DFT results

Se at the P position (Se_P) in La4GePTe2 (#10) (1 of 4 replaced) was studied in DFT (LDA) (remark: doubtful: it includes the strain energy of another functional's geometry), where its substitution energy equals -0.97 eV.
Ni at the Cu position (Ni_Cu) (site 1 of 2) in In6Cu6La (#12) (1 of 12 replaced) was studied in PET-OMat-S (machine-learned potential), where its substitution energy equals -0.17 eV.
a (0001)-oriented MnCr2 surface (#164) (12.2 Å thick film) was studied in vdW-DF3-opt1 (remark: doubtful: it includes the strain energy of another functional's geometry), where its surface energy γ equals 3.57 J/m².
Within DFT-r2SCAN, the (010) surface of SrAgBiSe3 (P21/m) (6.3 Å film) is found to have a conduction band minimum below the vacuum level of 3.78 eV.
RhLa4O7 (#12) was studied in DFT-PBEsol, where its density of states within about 0.4 eV of the Fermi energy equals 0.299 states/eV per atom.
Within DFT-r2SCAN, MgCdSSe (Pmc21) is found to have a volume per atom of 25.7 Å3/atom.
Within DD-r2SCANH, CdZn3S3Se (P3m1) is found to have a computed largest energy gap near the Fermi level of 2.324 eV and a computed E_LUMO − E_HOMO of 2.324 eV.
Au at the Cu position (Au_Cu) (site 3 of 3) in Cu9Hf2Sc (#12) (1 of 27 replaced) was studied in DFT-r2SCAN, where its substitution energy equals -0.25 eV.